We ran PET-OMat-S (machine-learned potential) on Al$_{2}$NiRh [P4/mmm, #123] (-3.6% (001) biaxial strain, out-of-plane dimension fixed) and found that its lowest ω$_{opt}$(Γ) (< 0 if imaginary) is 167.8 cm⁻¹.
We ran PBEsol on CNbSiTa [Pmm2, #25] and found that its density of states within about 0.2 eV of the Fermi energy is 0.573 states/eV per atom and its mean carrier speed at the Fermi energy is 2.888 10⁵ m/s.
We ran PBE on Br$_{6}$KRbSe [P4$_{2}$/mmc, #131] and found that its calculated bandgap is 1.71 eV.
We ran PBE+U on Er$_{3}$GdS$_{5}$Se [P2$_{1}$/m, #11] and found that its heat of formation is -2.33 eV per atom.
We ran r²SCAN on phenacite-type Ge$_{3}$N$_{4}$ (remark: doubtful: it includes the strain energy of another functional's geometry) and found that its heat of formation is -0.16 eV per atom. In experiments on Ge3N4 (phase not stated), the formation enthalpy is -63 kJ/mol.
We ran MACE-MPA-0 (machine-learned potential) on NbO$_{8}$Ru$_{3}$ [Cmmm, #65] and found that its arithmetic mean of the Voigt and Reuss shear moduli is 59.21 GPa and its VRH-averaged elastic modulus E is 163.0 GPa.
We ran PBEsol on Mg$_{2}$Se$_{3}$TeZn$_{2}$ [R3m, #160] and found that its cell parameter a is 4.157 Å, its unit-cell parameter c is 41.26 Å, its density is 4.388 g/cm^3 and its mean distance to the closest neighbouring atom is 2.518 Å.
When inverse Heusler AlCoMn$_{2}$ (at the lattice parameters of Mn$_{2}$CoSi) is calculated with LDA (remark: doubtful), the largest local magnetic moment (spin contribution) is 2.123 μB.
We ran LDA on ZrS2 [P63/mmc] and found that its total energy with respect to the Fm$\bar{3}$m structure is -45.69 meV atom⁻¹.
When InAl7N8 [Cm] is calculated with PBEsol, the electron band mass is 0.30 m₀.
We ran PBEsol on FeMn$_{2}$Pt [Pmmm, #47] (remark: not the ground state; doubtful) and found that its magnetic moment per atom is 0.49 μB/atom.
We ran PBE on NiPdZn$_{2}$ [Pmmm, #47] (+1.2% shear deformation between [100] and [001]) and found that its mean distance to the closest neighbouring atom is 2.567 Å, its shortest center-to-vertex distance in the Pd coordination polyhedron is 2.641 Å and its longest Pd bond length in the first coordination shell is 2.829 Å.
We ran PBE on Pb6SeTe5 [P2/m] and found that its mean atomic volume is 34.5 Å³ per atom.
When TiPtNi2Si4 [Pm] (-0.75% uniaxial strain along [001]) is calculated with PBEsol, the cell parameter a is 5.635 Å, the unit-cell edge length b is 3.099 Å, the unit-cell parameter c is 6.119 Å, the density is 7.347 g/cm^3, the mean distance to the closest neighbouring atom is 2.358 Å and the shortest center-to-vertex distance in the Ni coordination polyhedron is 2.305 Å.
We ran optB88-vdW on HfS$_{6}$Zr$_{2}$ [P$\bar{3}$m1, #164] (remark: doubtful: it includes the strain energy of another functional's geometry) and found that its heat of formation is -1.80 eV per atom.
When GeN$_{4}$Si$_{2}$ [Imma, #74] (under biaxial strain of +1.6% in the (001) plane) is calculated with HSE06@PBE, the calculated bandgap is 3.10 eV.
When Ba$_{2}$NbO$_{6}$V [P4/mmm, #123] (-0.75% uniaxial deformation along [001]) is calculated with MACE-MPA-0 (machine-learned potential), the mean atomic volume is 14.0 Å³ per atom.
When AsF$_{6}$Na [Fm$\bar{3}$m, #225] is calculated with PBEsol, the mean atomic volume is 17.0 Å³ per atom.
We ran PBE on spinel ZnIn2O4 [Fd-3m] and found that its cell parameter a is 9.054 Å, its density is 6.426 g/cm^3, its mean distance to the closest neighbouring atom is 2.100 Å, its shortest center-to-vertex distance in the Zn coordination polyhedron is 2.057 Å and its longest Zn bond length in the first coordination shell is 2.057 Å.
We ran SevenNet-0 (machine-learned potential) on BiTe$_{2}$Tl [R$\bar{3}$m, #166] and found that its heat of formation is -0.34 eV per atom.
When LaLuO$_{6}$Y$_{2}$ [Pm, #6] is calculated with PBEsol, the heat of formation is -3.58 eV per atom.
We ran PBEsol on CdTe$_{2}$Zn [R3m, #160] and found that its density is 5.846 g/cm^3, its mean distance to the closest neighbouring atom is 2.670 Å, its cell parameter a is 4.420 Å, its unit-cell parameter c is 21.80 Å and its mean bond length between the Cd site and its 4 nearest neighbours is 2.770 Å.
When N$_{4}$Nb$_{3}$Ta [Pm$\bar{3}$m, #221] is calculated with MACE-MPA-0 (machine-learned potential), the bulk modulus K is 335 GPa.
When AsBrCd$_{2}$ [P3m1, #156] is calculated with AM05 (remark: without LO-TO splitting), the top zone-centre optical mode is 217 cm⁻¹.